Simulation summary

monoclinic Pd7In3 intermetallic (C2/m) by DFT (PBEsol) => density of states within about 0.2 eV of the Fermi level 0.294 states/eV per atom, shear modulus (Hill average) 54.67 GPa, Young's modulus (Hill average) 147.6 GPa, Poisson's ratio (Hill average) 0.350, longitudinal speed of sound in a polycrystal 4.565 km/s, transverse speed of sound in a polycrystal 2.194 km/s
FeCo2Pt3Ni2 (P4mm), (110) surface, 3.8 Å film by r2SCAN meta-GGA => net moment 1.31 μB/atom
trigonal RbLiRuF6 (rubidium lithium ruthenium fluoride) (P312) by HSEsol => largest spin moment on one atom 1.673 μB
rhombohedral RuAgF6 (ruthenium silver fluoride) (R-3), neutral missing Ru atom, 32-atom supercell, referenced to the pure elements by DFT (PBEsol) => defect formation energy 8.54 eV
monoclinic Rb2SrZn2Se2S2 (Cm) by DFT-LDA => hole mass (harmonic mean over directions) 0.863 m_e
Mg2Ag2In (P4/mbm) by DFT (PBEsol) => theoretical band gap 0.00 eV
orthorhombic YbF3 (ytterbium fluoride) (Pnma), (010) face, d_slab = 13.5 Å by DFT (PBEsol) (remark: 4f levels left out) => ionization energy 9.23 eV
cubic CuInGa4O8 (copper indium gallium oxide) (F-43m), neutral missing O atom (next to 1 Cu and 3 Ga), supercell of 28 atoms by r2SCAN+rVV10 => density of states within about 0.4 eV of the Fermi level 0.137 states/eV per atom, net spin moment of the cell 0.000 μB, largest spin moment on one atom 0.000 μB
tetragonal Cs2NaNbOF5 (I4mm), neutral missing Cs atom, 30-atom supercell, referenced to the pure elements by r2SCAN+SOC (remark: doubtful: it includes the strain energy of another functional's geometry) => defect formation energy 1.38 eV
cubic Y2Pd6B (yttrium palladium boride) (Fm-3m), Co atom occupying a Pd lattice site, 1/24 substitution by HSE06 hybrid DFT => density of states within about 0.4 eV of the Fermi level 0.357 states/eV per atom
cubic LaCu4Ga intermetallic (F-43m), Au atom occupying a Cu lattice site, 1/16 substitution by r2SCAN+rVV10 => substitution energy -0.49 eV
triclinic Mo3S3Se2Te (P1), neutral missing Mo atom (next to 2 S, 2 Se and 2 Te), supercell of 36 atoms by HSE06+D3(BJ) (remark: doubtful) => theoretical widest gap near the Fermi level 0.365 eV